Computed values

Hg2Zn3STe4 (R3m)
functional: HISS
m_e*: 0.10 mₑ

Ba₄GeS₅ (#79)
functional: DFT-PBEsol
m_e*: 0.48 mₑ

AlGa₃P₂AsSb (#25)
functional: DFT-r2SCAN
remark: doubtful
m_e*: 0.18 mₑ

BeCdSi₂P₄ (#82)
functional: DFT-r2SCAN
m_e*: 0.35 mₑ

Sr₂H₂O₂ClBr (#156)
functional: DFT-r2SCAN
m_e*: 0.40 mₑ

Cs₂HgGeSe₄ (#82)
functional: DFT-r2SCAN
m_e*: 0.40 mₑ

Cd₄SiGeO₈ (#216)
functional: HLE16
m_e*: 0.30 mₑ

GaB₂N₂P (#119)
functional: DFT-r2SCAN
remark: doubtful
m_e*: 0.47 mₑ

yttrium gallium aluminum nitride (YGaAl₂N₄) (#111), on the lattice of InGaAl2N4
functional: DFT (LDA)
m_e*: 0.26 mₑ

titanium platinum nickel germanide (Ti₂PtNiGe₂) (#160)
functional: AM05
m_e*: 2.37 mₑ

magnesium aluminum hafnium nitride (MgAl₂HfN₄) (#10)
functional: DFT-PBEsol
m_e*: 0.33 mₑ

Cs₂SnBrCl₃I₂ (#42)
functional: DFT (LDA)
m_e*: 0.29 mₑ